Compound & Space group & Theory & Remark & E$_{form}$ [eV/atom] \\
\hline
MgIn2O4 & Cmce & HSE06 hybrid DFT & - & -1.8 \\
SnSb$_6$Te$_{10}$ & R$\bar{3}$m & SG4 & doubtful: it includes the strain energy of another functional's geometry & -0.1 \\
Fe$_3$PtNi$_{12}$ & P4/mmm & r2SCAN+rVV10 & - & -0.1 \\
NaLiAgF6 & P-31c & DFT (PBEsol) & - & -1.8 \\
Mg$_3$Zn$_3$S$_5$Se & P1 & HSE06 hybrid DFT & doubtful: it includes the strain energy of another functional's geometry & -1.2 \\
InB$_3$N$_2$As$_2$ & Pmm2 & r2SCAN+D3(BJ) & - & 0.3 \\
TaMo$_2$Te$_6$ & P$\bar{6}$m2 & rev-vdW-DF2 & - & -0.3 \\
ordered Sn$_{0.2}$Ge$_{0.8}$Se & Immm & WC & doubtful: it includes the strain energy of another functional's geometry & -0.3 \\
AuBiOS & Cmme & DFT-LDA & doubtful: it includes the strain energy of another functional's geometry & -0.8 \\
Y$_4$Hf$_3$Si$_3$O$_{18}$ & Cm & r2SCAN meta-GGA & - & -3.5 \\
PbHgSSe & Cm & MACE-MPA-0 (machine-learned potential) & - & -0.3 \\
BaCaNH & P6$_3$mc & r2SCAN+D3(BJ) & - & -0.6 \\
Fe$_6$Pt$_3$PdNi$_2$ & P4/mmm & SevenNet-0 (machine-learned potential) & - & -0.1 \\
IrPt$_6$Ag$_3$ & P3m1 & r2SCAN meta-GGA & - & 0.0 \\
LuGaH$_4$F$_2$ & I4/mmm & HSE06 hybrid DFT & doubtful: it includes the strain energy of another functional's geometry & -1.2 \\
MgHf$_4$Co$_5$ & P4/mmm & optB88-vdW & doubtful: it includes the strain energy of another functional's geometry & -0.4 \\
RbTl$_3$I$_4$ & Cmmm & rSCAN & doubtful: it includes the strain energy of another functional's geometry & -1.1 \\
URu3B2 & P6/mmm & DFT-LDA & doubtful: it includes the strain energy of another functional's geometry & -0.4 \\
Hf$_3$Zr$_3$CoBi$_2$ & P$\bar{6}$2m & r2SCAN meta-GGA & - & -0.4 \\
NaGaAsH & P6$_3$mc & MACE-MPA-0 (machine-learned potential) & - & -0.4 \\
BiTeF & P3m1 & rev-vdW-DF2 & - & -1.2 \\
UAg$_2$Si$_2$ & I4/mmm & DFT (PBEsol) & - & -0.1 \\
Mn2CoSn3 & Cmmm & PET-OMat-S (machine-learned potential) & - & -0.1 \\
Ta$_3$Zr$_2$CN$_4$ & P3m1 & rVV10 & - & -1.0 \\